PBEsol on r2SCAN geometries gives an extra Ir atom in hydrogenated amorphous silicon, with 10% H (mean over cells' lowest sites) (remark: not checked against measurements; a learned potential made the glass; an electronic state is unsure) a (+1/0) CTL above the VBM of 0.34 eV and a (0/−1) CTL above the VBM of 0.52 eV.
harmonic transition-state theory on r2SCAN+rVV10//rev-vdW-DF2 gives the surface step Si3H8(ads) → SiH3SiH2(ads) + SiH3(ads) on Ni/Si-terminated NiSi(111) with a preadsorbed CH2CHCH2 coverage of 1.7 nm⁻² (1.16 nm² cell) (remark: the same calculation in rev-vdW-DF2 missed its lab check on clean surfaces' barriers; getting through the layer probably has a higher barrier; the saddle is mainly another motion than the bond's breaking) a base-10 logarithm of the forward reaction rate constant in s⁻¹ at 200 °C of 12.5, a base-10 logarithm of the forward reaction rate constant in s⁻¹ at 300 °C of 12.2, a base-10 logarithm of the forward reaction rate constant in s⁻¹ at 400 °C of 11.9, a log10 of the reverse rate constant in s⁻¹ at 300 °C, per site at unit coverages of -1.5 and a log10(reaction probability per collision from the gas) at 300 °C, site blocking by the layer ignored of -0.1.